Calculated properties

crystal; symmetry; case; method; result; experiment
ordered Zn₀.₅Cd₀.₅Te; P4̄m2; SL with (m, n) = (3, 3); r2SCAN; "crystallographic density Dx 5.654 g/cm^3; ⟨dNN⟩ 2.732 Å; lattice parameter a 4.464 Å; c 19.15 Å; mean separation ⟨d⟩ between cadmium and its 4 closest neighbors 2.818 Å; mean separation ⟨d⟩ between zinc and its 4 closest neighbors 2.673 Å"; -
IrSiS; P2₁/c; -; r2SCAN; "crystallographic density Dx 8.761 g/cm^3; ⟨dNN⟩ 2.285 Å; lattice parameter a 5.861 Å; unit-cell edge length b 5.897 Å; c 5.954 Å; ∠(a, c) of the conventional cell 111.6 °"; -
Ca₂OsO₆; P3̄; -; r2SCAN; "crystallographic density Dx 5.790 g/cm^3; ⟨dNN⟩ 1.958 Å; lattice parameter a 5.351 Å; c 4.237 Å; mean distance d_avg of the 12 nearest atoms from the Ca site 2.688 Å"; -
Ca₂Y₂AgAuSe₂Te₄; Amm2; -; r2SCAN; "crystallographic density Dx 6.178 g/cm^3; ⟨dNN⟩ 2.803 Å; lattice parameter a 10.78 Å; unit-cell edge length b 4.286 Å; c 14.33 Å; mean distance d_avg of the 2 nearest atoms from the Ca site 3.028 Å"; -
Cd₅BeS₄Se₂; Pmm2; -; r2SCAN; "crystallographic density Dx 4.873 g/cm^3; ⟨dNN⟩ 2.437 Å; lattice parameter a 4.049 Å; unit-cell edge length b 12.38 Å; c 5.828 Å; mean distance d_avg of the 4 nearest atoms from the Be site 2.265 Å"; -
Lu₂BrClI₄; Pm; -; r2SCAN+D3(BJ); "crystallographic density Dx 5.646 g/cm^3; ⟨dNN⟩ 2.898 Å; lattice parameter a 8.062 Å; unit-cell edge length b 3.900 Å; c 9.710 Å; ∠(a, c) of the conventional cell 110.4 °"; -
ZrTaSi2; Pmc21; -; r2SCAN; "crystallographic density Dx 8.381 g/cm^3; ⟨dNN⟩ 2.538 Å; lattice parameter a 3.772 Å; unit-cell edge length b 5.138 Å; c 6.713 Å; mean distance d_avg of the 7 nearest atoms from the Ta site 2.705 Å"; -
Rb₄SnGe₃Sb₂Bi₂; Cm; -; PBEsol; "crystallographic density Dx 5.237 g/cm^3; ⟨dNN⟩ 3.056 Å; lattice parameter a 27.77 Å; unit-cell edge length b 4.293 Å; c 7.394 Å; ∠(a, c) of the conventional cell 105.4 °"; -
ZrHf₂S₂Se₄; C2; -; r2SCAN+rVV10; "crystallographic density Dx 6.226 g/cm^3; ⟨dNN⟩ 2.598 Å; lattice parameter a 6.447 Å; unit-cell edge length b 11.17 Å; c 6.134 Å; ∠(a, c) of the conventional cell 90.59 °"; -
Cs₂Ga₂BiAsO; Cm; -; HSE06; "crystallographic density Dx 5.557 g/cm^3; ⟨dNN⟩ 2.511 Å; lattice parameter a 12.64 Å; unit-cell edge length b 4.337 Å; c 8.901 Å; ∠(a, c) of the conventional cell 120.2 °"; -
SrCaSc2Sb2O2; Pmm2; -; r2SCAN; "crystallographic density Dx 4.179 g/cm^3; ⟨dNN⟩ 2.385 Å; lattice parameter a 4.228 Å; unit-cell edge length b 6.393 Å; c 7.249 Å; mean distance d_avg of the 2 nearest atoms from the Sb site 3.077 Å"; -
CsRb3Te2; P-4m2; -; HSE06; "crystallographic density Dx 3.290 g/cm^3; ⟨dNN⟩ 3.741 Å; lattice parameter a 6.127 Å; c 8.665 Å; mean distance d_avg of the 8 nearest atoms from the Te site 3.752 Å"; -
LaCu₂BiO₂Te₂; P4mm; -; PBEsol; "crystallographic density Dx 8.178 g/cm^3; ⟨dNN⟩ 2.485 Å; lattice parameter a 4.078 Å; c 9.305 Å; mean distance d_avg of the 4 nearest atoms from the Te site 2.619 Å"; -
CaRuAs; P6̄m2; -; r2SCAN; "crystallographic density Dx 5.625 g/cm^3; ⟨dNN⟩ 2.652 Å; lattice parameter a 4.096 Å; c 4.391 Å; mean distance d_avg of the 3 nearest atoms from the Ru site 2.365 Å"; -
Na2SnZrS4; P2/m; -; r2SCAN; "crystallographic density Dx 3.628 g/cm^3; ⟨dNN⟩ 2.693 Å; lattice parameter a 6.869 Å; unit-cell edge length b 3.867 Å; c 6.979 Å; ∠(a, c) of the conventional cell 108.5 °"; -
TaV₂Ge₆; C222; -; r2SCAN; "crystallographic density Dx 8.833 g/cm^3; ⟨dNN⟩ 2.591 Å; lattice parameter a 4.871 Å; unit-cell edge length b 8.377 Å; c 6.622 Å; mean distance d_avg of the 10 nearest atoms from the V site 2.720 Å"; -
Ti₂MoAl₅; Pmm2; -; r2SCAN; "crystallographic density Dx 4.372 g/cm^3; ⟨dNN⟩ 2.704 Å; lattice parameter a 3.825 Å; unit-cell edge length b 4.070 Å; c 7.969 Å; mean distance d_avg of the 12 nearest atoms from the Mo site 2.787 Å"; -
Ti₃Ru₂Au; P4/mmm; -; r2SCAN; "crystallographic density Dx 9.805 g/cm^3; ⟨dNN⟩ 2.678 Å; lattice parameter a 3.052 Å; c 9.865 Å; mean distance d_avg of the 8 nearest atoms from the Au site 2.850 Å"; -
BaAgI₂Br; C2; -; r2SCAN; "crystallographic density Dx 4.883 g/cm^3; ⟨dNN⟩ 2.888 Å; lattice parameter a 14.93 Å; unit-cell edge length b 10.80 Å; c 4.883 Å; ∠(a, c) of the conventional cell 90.61 °"; -
Sc₂Rh₂TeS; P4̄m2; -; r2SCAN; "crystallographic density Dx 6.642 g/cm^3; ⟨dNN⟩ 2.634 Å; mean separation ⟨d⟩ between tellurium and its 4 closest neighbors 2.675 Å; mean separation ⟨d⟩ between sulfur and its 4 closest neighbors 2.614 Å"; -
AlSb; -; -; r2SCAN; "crystallographic density Dx 4.191 g/cm^3; ⟨dNN⟩ 2.675 Å; lattice parameter a 6.177 Å; mean separation ⟨d⟩ between antimony and its 4 closest neighbors 2.675 Å"; density = 4.26 g/cm³ (300 K), a = 6.1 Å (298 K)
Ta₄VN₅; P6̄m2; -; r2SCAN; "crystallographic density Dx 13.53 g/cm^3; ⟨dNN⟩ 2.187 Å; lattice parameter a 2.907 Å; c 14.17 Å; mean distance d_avg of the 6 nearest atoms from the V site 2.128 Å"; -
RhAg4; I4/m; -; r2SCAN; "crystallographic density Dx 10.78 g/cm^3; ⟨dNN⟩ 2.831 Å; lattice parameter a 6.361 Å; c 4.069 Å; mean separation ⟨d⟩ between silver and its 12 closest neighbors 2.857 Å"; -
W₂MoPt; P4/mmm; -; r2SCAN; "crystallographic density Dx 17.62 g/cm^3; ⟨dNN⟩ 2.796 Å; lattice parameter a 3.973 Å; c 3.934 Å; mean distance d_avg of the 12 nearest atoms from the Mo site 2.800 Å"; -